Calculated properties

monoclinic K4H2ClBr in P2/m, pressurized to 6 GPa by Hartree-Fock => theoretical band gap 12.35 eV
tetragonal BaPdInZn2 in I4mm, in the BaPdInSn2 lattice by DFT-r2SCAN => nearest-neighbor distance averaged over all atoms 2.925 Å, avg. NN distance at the Zn site (2 neighbors) 2.697 Å